Calculated properties

monoclinic Ba₂AlSn₃ [Cm] was studied in DFT-r2SCAN, where its mean net atomic charge of Ba from Bader analysis equals 1.22 e, its mean net atomic charge of Al from Bader analysis equals 0.47 e and its mean net atomic charge of Sn from Bader analysis equals -0.97 e.

Within DFT-r2SCAN, trigonal Mg₇Ga₂ [P3̄1m] is found to have a mean net atomic charge of Mg from Bader analysis of 0.55 e and a mean net atomic charge of Ga from Bader analysis of -1.93 e.

monoclinic GdNpCl₆ [C2] was studied in r2SCAN+rVV10, where its mean net atomic charge of Gd from Bader analysis equals 2.10 e, its mean net atomic charge of Np from Bader analysis equals 2.10 e and its mean net atomic charge of Cl from Bader analysis equals -0.70 e.

Within DFT-r2SCAN, tetragonal Sr₂Cu₄Ga₃Sn [P4̄m2] is found to have a mean net atomic charge of Sr from Bader analysis of 1.38 e, a mean net atomic charge of Cu from Bader analysis of -0.47 e, a mean net atomic charge of Ga from Bader analysis of -0.22 e and a mean net atomic charge of Sn from Bader analysis of -0.20 e.

Within DFT-r2SCAN, BaBeP2O7 [P-1] is found to have a mean net atomic charge of Ba from Bader analysis of 1.71 e, a mean net atomic charge of Be from Bader analysis of 1.78 e, a mean net atomic charge of P from Bader analysis of 3.88 e and a mean net atomic charge of O from Bader analysis of -1.61 e.

monoclinic LuBiO₃ [C2/c] was studied in DFT-r2SCAN, where its mean net atomic charge of Lu from Bader analysis equals 2.21 e, its mean net atomic charge of Bi from Bader analysis equals 1.83 e and its mean net atomic charge of O from Bader analysis equals -1.35 e.

Within DFT-r2SCAN, tetragonal Pd₆AgZn [P4/mmm] is found to have a mean net atomic charge of Pd from Bader analysis of -0.13 e, a mean net atomic charge of Ag from Bader analysis of 0.16 e and a mean net atomic charge of Zn from Bader analysis of 0.59 e.

rhombohedral In₂Ta₃S₆ [R32] was studied in DFT-r2SCAN, where its mean net atomic charge of In from Bader analysis equals 0.64 e, its mean net atomic charge of Ta from Bader analysis equals 1.71 e and its mean net atomic charge of S from Bader analysis equals -1.07 e.